{"formula": "Sr2LaSi4", "sg": "Immm", "xc": "r2SCAN meta-GGA", "shear modulus [GPa]": 41.8, "Young's modulus [GPa]": 101, "Poisson ratio": 0.21, "density [g/cm³]": 4.09, "hydrostatic bulk modulus [GPa]": 58.3, "universal anisotropy index": 0.21}